- intermetallic MgSc2Ga2 (space group P4/mbm), Cd_Ga defect, 25% Cd doping: DFT-PBEsol D(E) averaged from about 0.4 eV below to about 0.4 eV above E_F 0.755 states/eV per atom
- rock-salt ScBi (space group Fm-3m), (001) surface, 14.9 Å film: BLYP electron work function 3.63 eV
- BaCo2As2 (barium cobalt arsenide) (space group I4/mmm): DFT-PBEsol D(E) averaged from about 0.2 eV below to about 0.2 eV above E_F 0.937 states/eV per atom, largest atomic spin magnetic moment 0.032 Bohr magnetons, spin polarization around the Fermi energy 11.94 %
- Ti2CoNiSi2 (space group P21/m): DFT-PBEsol D(E) averaged from about 0.4 eV below to about 0.4 eV above E_F 0.730 states/eV per atom
- Li2BiNbO6 (space group C2/m): SevenNet-0 (machine-learned potential) highest zone-center phonon frequency of the computed cell 709.7 cm^-1
- CoIrGeSi (space group P2_1), (1 0 0) surface plane, 13.8 Å slab: DFT-r2SCAN E_surf 1.65 J/m²
- MoS2, sheet: DFT-PBE E_vac − E_VBM 5.94 eV
- GeSb2Te4 (space group R3m): r²SCAN+rVV10 theoretical E_g 0.26 eV